| formula | symmetry | theory | remark | net spin moment [Bohr magnetons per atom] |
|---|---|---|---|---|
| TiW | Fd-3m | DFT (r2SCAN) | - | 0.4 |
| Nb2CoB2 | Immm | DFT (r2SCAN) | - | 0.0 |
| monoclinic LiSnBi3 | P21/m | r2SCAN+rVV10 | - | 0.0 |
| tetragonal Ti3O4 | I41md | r2SCAN+U | - | 0.0 |
| orthorhombic KBaBiUO7 | Ama2 | hybrid DFT (HSE06) | - | 0.0 |
| monoclinic Cu3GeTa2NbO11 | C2/c | DFT (r2SCAN) | - | 0.0 |
| Cu5Te4 | P3m1 | DFT (r2SCAN) | - | 0.0 |
| wolframite-type FeVO4 | - | r2SCAN+U | - | 0.0 |
| tetragonal Cu4SiPS4 | I-4 | DFT (r2SCAN) | - | 0.0 |
| rhombohedral GaAlO3 | R3c | DFT (r2SCAN) | - | 0.0 |
| MnNi8 | I4/mmm | DFT (r2SCAN) | - | 1.0 |
| monoclinic TlIn2P3S12 | C2 | r2SCAN+rVV10 | - | 0.0 |
| FeNbO4 | P-421m | r2SCANh | - | 0.0 |
| tetragonal NdDyNi3P3O | P4/nmm | revTPSS | 4f moments left out | 0.0 |
| tetragonal Mg2SiTe4 | I-4 | DFT (r2SCAN) | - | 0.0 |
| CaHgTi2O6 | P42/nmc | DFT (r2SCAN) | - | 0.0 |